Computed values

CdIn7Se8 (Cm), far pair by PET-OMat-S+D3(BJ) (machine-learned potential) -> interaction energy of the pair (negative for attraction) 0.321 eV
As14Au2Te19 (P1, No. 1), near configuration by r2SCAN+rVV10 (remark: doubtful: the cells may differ in a second way, such as a distortion that only some of them made, so their differences needn't come from the stated change) -> interaction energy of the pair (negative for attraction) -0.368 eV
Cs4In2SeCl9 (I4/mmm), middle pair by HSE (remark: doubtful: it includes the strain energy of another functional's geometry) -> interaction energy of the pair (negative for attraction) -0.217 eV
In7FeP8 (P-4m2, No. 115), long dopant–dopant distance by GGA-PBEsol (remark: doubtful: the cells may be in different spin or electronic states, so their differences needn't come from the stated change) -> interaction energy of the pair (negative for attraction) -0.091 eV
Sb12Se2Te21 (P1, No. 1), long dopant–dopant distance by DFT-LDA (remark: doubtful: it includes the strain energy of another functional's geometry) -> interaction energy of the pair (negative for attraction) -0.695 eV
Pb4O7Br (P1), middle pair by CHGNet 0.3.0 (machine-learned potential) -> interaction energy of the pair (negative for attraction) -0.386 eV
Mg11AuZn2Ga2 (P1, No. 1), long dopant–dopant distance by r²SCAN (remark: doubtful: the cell, or its vacuum, may be too small for this result) -> interaction energy of the pair (negative for attraction) -0.116 eV
Mg11MnB4N12 (I4/mmm, No. 139), middle dopant pair by revPBE0 (remark: doubtful: it includes the strain energy of another functional's geometry) -> interaction energy of the pair (negative for attraction) 0.078 eV
Ga6Al3As5TeSb3 (Cm, No. 8), near configuration by DFT-LDA (remark: doubtful: it includes the strain energy of another functional's geometry) -> interaction energy of the pair (negative for attraction) 0.214 eV
Hf2Zr5MoC4N4 (Fmm2), close pair by SG4 (remark: doubtful: it includes the strain energy of another functional's geometry) -> interaction energy of the pair (negative for attraction) 0.514 eV
AlZn7S5Te3 (P1, No. 1), near configuration by HSE (remark: doubtful: it includes the strain energy of another functional's geometry) -> interaction energy of the pair (negative for attraction) -1.077 eV
Zn2Pt19Ag15 (Cm, No. 8), long dopant–dopant distance by PET-MAD-S 1.6 (machine-learned potential) (remark: doubtful: the cell, or its vacuum, may be too small for this result) -> interaction energy of the pair (negative for attraction) -0.106 eV
Pd9PtAl4 (P1, No. 1), near configuration by PET-OMat-S (machine-learned potential) -> interaction energy of the pair (negative for attraction) 0.142 eV
Ti2TaNbAl10Hg2 (Pmm2, No. 25), near configuration by r2SCAN+rVV10 (remark: doubtful: it includes the strain energy of another functional's geometry) -> interaction energy of the pair (negative for attraction) -0.877 eV
Mg3Zn18S9P2Te10 (Cm), far pair by r²SCAN (remark: doubtful: the k-mesh, or the interpolation on it, may be too coarse) -> interaction energy of the pair (negative for attraction) -0.015 eV
Al16P10SiAs5 (Cc), far pair by DFT-LDA (remark: doubtful: it includes the strain energy of another functional's geometry) -> interaction energy of the pair (negative for attraction) -0.052 eV